Computed values

Calculations on HCOOH(a) → HCO(a) + OH(a) on Mo(321) precovered with 9.0 × 10¹⁴ CO/cm² (simulation cell of 1.11 nm² in the surface plane) with harmonic transition-state theory on RPBE//rev-vdW-DF2 (remark: the surface itself rearranges; the layer has a lower arrangement that the search missed; the barrier may be too high, as the path starts above the reactants' lowest state; the layer rearranges into a higher form than its reference, and a lower one may exist; the search may have missed a lower arrangement of the layer) yield a log10(k_f/s⁻¹) at 200 °C of 9.6, a log10(k_f/s⁻¹) at 300 °C of 10.1 and a log10(k_f/s⁻¹) at 400 °C of 10.4.
With harmonic transition-state theory on r²SCAN+rVV10//rev-vdW-DF2, we obtain for the elementary step Ni(cyclo[CCHCHCHCH])(CH2CHCH2)* → Ni(CH2CHCH2)* + cyclo[CCHCHCHCH]* over NiAl(100) with Al termination (remark: the same calculation in rev-vdW-DF2 missed its lab check on barriers; an adsorbate's ring lies on the surface, and has nearly left its metal; the saddle has no imaginary mode on a rigid slab; close to its periodic image, so may depend on the cell's size) a log10(k_f/s⁻¹) at 200 °C of 5.1, a log10(k_f/s⁻¹) at 300 °C of 6.5 and a log10(k_f/s⁻¹) at 400 °C of 7.6.
Calculations on the reaction Ir(Me-amd)(CO)2* → Ir(CO)2* + Me-amd* on Ir(111) precovered with 1.9 Me-amd per nm² (1.61 nm² cell, Me-amd: N,N'-dimethylacetamidinate) with harmonic transition-state theory on r²SCAN+rVV10//rev-vdW-DF2 (remark: the same calculation in rev-vdW-DF2 missed its lab check on clean surfaces' barriers; DFT didn't follow the whole path; may be too fast, as any rise to the separated fragments isn't counted) yield a log10(k_f/s⁻¹) at 200 °C of 10.3, a log10(k_f/s⁻¹) at 300 °C of 11.0, a log10(k_f/s⁻¹) at 400 °C of 11.5 and a log10 of the unblocked reaction probability per gas-surface encounter at 300 °C (no blocking by the layer) of 0.0.
Calculations on dissociation of adsorbed AlClF into AlCl* and F* on Al-terminated ZrAl3(110) (D0₂₃ structure) with harmonic transition-state theory on r²SCAN+rVV10//rev-vdW-DF2 (remark: the same calculation in rev-vdW-DF2 missed its lab check on barriers) yield a log10(k_f/s⁻¹) at 200 °C of 6.8, a log10(k_f/s⁻¹) at 300 °C of 7.9, a log10(k_f/s⁻¹) at 400 °C of 8.7 and a log10 of the backward rate constant in site⁻¹ s⁻¹ at 300 °C and unit coverages of 9.6.